{"formula": "bare m-HfO2(-111) surface", "case": "F atom (bonded to Hf of the surface) of reacted XeF2 (split into Xe (on Hf) and 2 × F (on Hf)), coverage 0.76 per nm²", "xc": "PBEsol ΔSCF on r²SCAN+rVV10 geometries", "remark": "not checked against measurements; other products may be lower", "core-level F 1s binding-energy shift (relative to F bonded to Xe in gaseous XeF2) [eV]": -2.47}
{"formula": "alpha-quartz silicon dioxide", "sg": "P3221, no. 154", "case": "F_{O}, charge -1, atom: F with 1 Si at 1.72 Å, part of the defect", "xc": "r²SCAN ΔSCF", "remark": "such values missed their lab check, which had only other elements", "core-level F 1s binding-energy shift (relative to F on O's site at charge +1) [eV]": -7.15, "initial-state part of the F 1s shift (relative to F on O's site at charge +1) [eV]": -6.75, "final-state (screening) part of the F 1s shift (relative to F on O's site at charge +1) [eV]": -0.40}